First-principles data

## 2H-NbS₂, pressurized to 8 GPa
GFN1-xTB (tight binding) results
lowest optical-branch frequency at the BZ center (negative for an imaginary mode): -35.60 cm-1

## ZrPtSi in Pnma
DFT-PBEsol results
lowest optical-branch frequency at the BZ center (negative for an imaginary mode): 79.62 cm-1